Simulation summary

(001) Pt₂Au₂Cu₃ surface in P-1, 12.3 Å slab by r2SCAN => mean nearest-neighbour (NN) spacing 2.561 Å, film thickness t from the outermost nuclear positions 11.12 Å, shortest interatomic distance d_min 2.486 Å
MnFeS₂ in P-4m2, nanosheet, 4L by rVV10 (remark: doubtful) => mean nearest-neighbour (NN) spacing 2.277 Å, distance between the outermost atomic planes 17.96 Å, mean spacing of neighbouring layers 5.123 Å
(11-20) CoAg surface in P3m1, 4.0 Å slab by r2SCAN => mean nearest-neighbour (NN) spacing 2.481 Å, film thickness t from the outermost nuclear positions 2.921 Å, shortest interatomic distance d_min 2.185 Å
(010) Pd₂Sn surface in Pnma, 8.7 Å slab by r2SCAN => mean nearest-neighbour (NN) spacing 2.681 Å, film thickness t from the outermost nuclear positions 6.804 Å, shortest interatomic distance d_min 2.657 Å
(110) rutile TiO₂ surface in P4₂/mnm, 6.5 Å slab by r2SCAN => mean nearest-neighbour (NN) spacing 1.853 Å, film thickness t from the outermost nuclear positions 5.980 Å, shortest interatomic distance d_min 1.776 Å
(110) Co₂PdAl₃ surface in P4/mmm, 7.9 Å slab by r2SCAN => mean nearest-neighbour (NN) spacing 2.469 Å, film thickness t from the outermost nuclear positions 6.143 Å, shortest interatomic distance d_min 2.403 Å
(010) La₂NSeF surface in C2/m, 8.1 Å slab by HSE06 => mean nearest-neighbour (NN) spacing 2.399 Å, film thickness t from the outermost nuclear positions 6.370 Å, shortest interatomic distance d_min 2.142 Å
(100) MgInAl surface in P4/nmm, 10.8 Å slab by r2SCAN => mean nearest-neighbour (NN) spacing 2.921 Å, film thickness t from the outermost nuclear positions 9.420 Å, shortest interatomic distance d_min 2.666 Å
(010) InSn₃Bi surface in P2₁/m, 6.0 Å slab by PBEsol => mean nearest-neighbour (NN) spacing 3.085 Å, film thickness t from the outermost nuclear positions 4.155 Å, shortest interatomic distance d_min 3.015 Å
(001) V₃SiC surface in Pnma, 5.6 Å slab by r2SCAN => mean nearest-neighbour (NN) spacing 2.059 Å, film thickness t from the outermost nuclear positions 4.361 Å, shortest interatomic distance d_min 1.897 Å
(10-10) Y₆Ga₂Al surface in P-62m, 13.5 Å slab by r2SCAN => mean nearest-neighbour (NN) spacing 2.965 Å, film thickness t from the outermost nuclear positions 11.95 Å, shortest interatomic distance d_min 2.868 Å
Cd2Hg2ZnS5 in Cm, (010) surface, 8.1 Å film by HSE06 => mean nearest-neighbour (NN) spacing 2.414 Å, film thickness t from the outermost nuclear positions 6.611 Å, shortest interatomic distance d_min 2.271 Å
BaAg2BSe4 in I-42m, (100) surface, 10.2 Å film by r2SCAN => mean nearest-neighbour (NN) spacing 2.352 Å, film thickness t from the outermost nuclear positions 9.387 Å, shortest interatomic distance d_min 2.049 Å
Ni2AsSe2 in P63/mmc, sheet, 4 layers by r2SCAN+D3(BJ) => mean nearest-neighbour (NN) spacing 2.372 Å, distance between the outermost atomic planes 27.04 Å, mean spacing of neighbouring layers 7.413 Å
(010) K₂AuCoO₄ surface in Amm2, 4.4 Å slab by HSE06 => mean nearest-neighbour (NN) spacing 2.020 Å, film thickness t from the outermost nuclear positions 2.505 Å, shortest interatomic distance d_min 1.813 Å
(11-20) Ru₂BiO₆ surface in P-31m, 5.2 Å slab by r2SCAN => mean nearest-neighbour (NN) spacing 1.901 Å, film thickness t from the outermost nuclear positions 4.496 Å, shortest interatomic distance d_min 1.810 Å
(11-20) Sc₂SbTe surface in P6₃/mmc, 4.1 Å slab by r2SCAN => mean nearest-neighbour (NN) spacing 2.844 Å, film thickness t from the outermost nuclear positions 2.816 Å, shortest interatomic distance d_min 2.834 Å
AsS₂ in C2, nanosheet, 3L by HSE06+D3 => mean nearest-neighbour (NN) spacing 2.173 Å, distance between the outermost atomic planes 12.82 Å, mean spacing of neighbouring layers 5.057 Å
(101) PtGaSi surface in P4/nmm, 10.1 Å slab by r2SCAN => mean nearest-neighbour (NN) spacing 2.478 Å, film thickness t from the outermost nuclear positions 8.346 Å, shortest interatomic distance d_min 2.418 Å
Ca3VN3 in Cmcm, (001) surface, 10.0 Å film by HSE06 => mean nearest-neighbour (NN) spacing 2.058 Å, film thickness t from the outermost nuclear positions 7.572 Å, shortest interatomic distance d_min 1.788 Å
(100) MoPd₇ surface in I4/mmm, 3.9 Å slab by r2SCAN => mean nearest-neighbour (NN) spacing 2.559 Å, film thickness t from the outermost nuclear positions 3.214 Å, shortest interatomic distance d_min 2.429 Å
(11-20) SnHgS₂ surface in R-3m, 3.6 Å slab by r2SCAN => mean nearest-neighbour (NN) spacing 2.654 Å, film thickness t from the outermost nuclear positions 2.581 Å, shortest interatomic distance d_min 2.411 Å
(110) Sc₄PtIn₃ surface in P4/mmm, 6.8 Å slab by r2SCAN => mean nearest-neighbour (NN) spacing 2.969 Å, film thickness t from the outermost nuclear positions 4.741 Å, shortest interatomic distance d_min 2.635 Å
(11-20) Sc₄PtNi₂Au surface in R-3m, 6.8 Å slab by r2SCAN => mean nearest-neighbour (NN) spacing 2.683 Å, film thickness t from the outermost nuclear positions 4.681 Å, shortest interatomic distance d_min 2.532 Å
Mn2CoO6 in C2/m, sheet, 2 layers by r2SCAN+D3(BJ) (remark: not the ground state) => mean nearest-neighbour (NN) spacing 1.879 Å, distance between the outermost atomic planes 6.407 Å, mean spacing of neighbouring layers 4.505 Å
(001) Ba₄Ga surface in I4/m, 12.5 Å slab by r2SCAN => mean nearest-neighbour (NN) spacing 3.406 Å, film thickness t from the outermost nuclear positions 10.60 Å, shortest interatomic distance d_min 3.328 Å
(001) Mg₅Pd₆Sn surface in P2/m, 19.9 Å slab by r2SCAN => mean nearest-neighbour (NN) spacing 2.717 Å, film thickness t from the outermost nuclear positions 17.99 Å, shortest interatomic distance d_min 2.629 Å
(100) Co₂NiAgAl₄ surface in Cmmm, 9.1 Å slab by r2SCAN => mean nearest-neighbour (NN) spacing 2.457 Å, film thickness t from the outermost nuclear positions 8.199 Å, shortest interatomic distance d_min 2.383 Å
GeSiO4 in P-421m, (001) surface, 11.2 Å film by r2SCAN => mean nearest-neighbour (NN) spacing 1.791 Å, film thickness t from the outermost nuclear positions 9.899 Å, shortest interatomic distance d_min 1.740 Å
AuAg4Zn4 in I4/mmm, (110) surface, 6.2 Å film by PBEsol => mean nearest-neighbour (NN) spacing 2.698 Å, film thickness t from the outermost nuclear positions 3.982 Å, shortest interatomic distance d_min 2.688 Å
MnAlSi in I4mm, (110) surface, 6.4 Å film by PBEsol => mean nearest-neighbour (NN) spacing 2.427 Å, film thickness t from the outermost nuclear positions 4.383 Å, shortest interatomic distance d_min 2.354 Å
(110) Cu₇Al₃ surface in C2/m, 10.7 Å slab by PBEsol => mean nearest-neighbour (NN) spacing 2.480 Å, film thickness t from the outermost nuclear positions 9.616 Å, shortest interatomic distance d_min 2.426 Å